First-principles data

## hexagonal Ru₃ThSi₂ (P6/mmm), (213̄1)-oriented surface
DFT-PBEsol results
WF: 4.40 eV

## rhombohedral SmK₃Br₆ (R3)
r2SCAN+rVV10 results
B0: 16 GPa

## Ti4TaO8 (C2/m), (20-1) surface
r2SCAN+U+rVV10 results
surface energy: 0.87 J/m²

## CdIn4Sb4Se (R3m), (11-20) surface
DFT (r2SCAN) results
surface energy: 0.41 J/m²

## K2CaPbO4 (P2/c)
r2SCAN+rVV10 results
shear modulus of elasticity: 46 GPa
E: 117 GPa

## Fe4Ni5 (P4/mmm), (101) surface
DFT (r2SCAN) results
WF: 4.32 eV

## Ca4Au3Ga (Pmm2), (001) surface
the study of adsorption in HSE06 (starting from r2SCAN's structures) results
remark: on one of two sides that nearly tie
hybrid-DFT (HSE06) adsorption energy for *H: -0.257 eV
HSE06 adsorption energy difference E_ads(H) − E_ads(CO): 0.42 eV

## orthorhombic Mn₃BaO₆ (Pnma)
a learned potential, on slabs that it relaxed and DFT didn't results
mean surface energy γ of the equilibrium morphology (slabs relaxed by ML force field, not by DFT): 0.983 J/m²
fractional contribution of the dominant facet family to the Wulff surface area, using MLFF-relaxed rather than DFT-relaxed slabs: 26 %
equilibrium morphology flatness from MLFF-optimised slabs without DFT re-optimisation: 1.42
elongation of the equilibrium crystal shape from slabs relaxed with a machine-learned potential rather than DFT: 1.18
ECS sphericity from MLFF-relaxed slabs without DFT relaxation: 0.90

## orthorhombic La₄Ge₇ (C222₁)
DFT (r2SCAN) results
r²SCAN adsorption energy of H: -0.323 eV
r²SCAN adsorption energy of CO: -0.95 eV
atomic hydrogen adsorption energy minus CO adsorption energy from the r²SCAN meta-GGA: 0.62 eV

## L10 PtV, (2 0 1)-oriented surface
DFT (r2SCAN) results
WF: 4.50 eV

## TiMoC2 (R-3m)
DFT (r2SCAN) results
total magnetic moment per atom: 0.00 Bohr magnetons per atom

## beta-ZrSi, (1 0 1)-oriented surface
DFT (r2SCAN) results
WF: 4.13 eV

## monoclinic GePN₃ (P2₁)
DFT (r2SCAN) results
B0: 121 GPa

## monoclinic MgSb₂Se₄ (C2/m)
the study of doping limits (r2SCAN+rVV10, against HSE06's band edges) results
p-type doping limit relative to the valence band maximum: 0.25 eV
E_CBM − E_pin for n-type doping: 0.59 eV
minimum of the electron and hole doping limits: 0.25 eV

## zinc-blende BP (F-43m), (331) surface
r2SCAN+rVV10 results
remark: may be polar
surface energy: 2.64 J/m²

## CrB-type VB
DFT (r2SCAN) results
shear modulus of elasticity: 247 GPa
E: 577 GPa